{"formula": "α-cristobalite SiO₂(101) surface with OSiMe3 and OH densities of 2.4 and 2.4 nm⁻²", "case": "reaction O-H* + ZnEt2 → O-ZnEt* + C2H6 (first ligand exchange), 1.63 nm² supercell", "xc": "HSE06-D3(BJ)//r2SCAN+rVV10", "slab LUMO energy relative to vacuum after the reaction step (any gaseous product removed) [eV]": -0.79}
{"formula": "Si(111), with one CH3 on each top Si atom", "case": "etch step (*Si)3Si(CH3) + HCl(g) → (*Si)3SiCl + CH4(g) (HCl replacing CH3), 1.15 nm² cell", "xc": "r2SCAN+rVV10", "remark": "its k-points omit Γ, so the gap may be too wide", "lowest unoccupied energy level of the slab relative to vacuum after the reaction step and removal of any gaseous product [eV]": -2.99}
{"formula": "(0001)-oriented beta-Si₃N₄ with surface concentrations of 6.0 NH₂/nm2 and 6.0 NH/nm2", "case": "reaction N-SiH(NMe2)2* + NH3 + NH3 → N-SiH(NH2)(NMe2)* + HNMe2 + NH3 (co-reactant's ligand exchange; following N-H* + SiH(NMe2)3 → N-SiH(NMe2)2* + HNMe2; the grafted Si is bonded to one NH of the surface), 1.50 nm² supercell", "xc": "HSE06-D3(BJ)//r2SCAN+rVV10", "slab LUMO energy relative to vacuum after the reaction step (any gaseous product removed) [eV]": -0.94}
{"formula": "4H-SiC(0001) fully terminated by H on the top-layer Si atoms, one per atom", "case": "reaction Si-H* + WF6 → Si-WF5* + HF (ligand exchange on a hydrogen-ended surface), 0.98 nm² supercell", "xc": "HSE06-D3(BJ)//r2SCAN+rVV10", "remark": "on the hexagonally stacked one of this polytype's two terraces", "slab LUMO energy relative to vacuum after the reaction step (any gaseous product removed) [eV]": -4.62}